Calculated properties

Compound & System & Functional & Remark & Result \\
\hline
gas-phase silylation reaction BCl$_{3}$ + SiH$_{2}$Cl$_{2}$ → BCl$_{2}$SiHCl$_{2}$ + HCl & - & PBE0-D3(BJ)//ωB97X-D3(BJ) & not checked against measurements & H(products) − H(reactants) at 298 K 84.9 kJ/mol \\
a-Si$_{3}$N$_{4}$ with 4.3 NH$_{2}$/nm² and 4.3 NH/nm² & tetraisopropoxohafnium adsorbed on a full inhibitor layer of acetylacetone (enol) (bound by Hacac + NH2* → C5H7O2* + NH3; 3.4 per nm²), A = 1.16 nm² per cell & transition-state theory on r2SCAN+rVV10 & not checked against measurements; crowded by its periodic images; one patch of a glass that a learned potential made; the slab has a lower form; with estimated vibrations & Arrhenius activation energy of molecular desorption at 250 °C 1.41 eV; log10 of the desorption prefactor of the molecularly adsorbed species in s⁻¹ at 250 °C 23.2; log10 of the molecular desorption rate constant in s⁻¹ at 150 °C 6.3; log10 of the molecular desorption rate constant in s⁻¹ at 250 °C 9.5; log10 of the molecular desorption rate constant in s⁻¹ at 350 °C 11.7 \\